| formula | symmetry | system | method | E − E(P1 order, 71% unlike pairs) [meV per atom] |
|---|---|---|---|---|
| ordered AgSn0.5Ge0.5SiP3 | P1, no. 1 | P1 ordering, 43% unlike pairs | r2SCAN meta-GGA | -2.962 |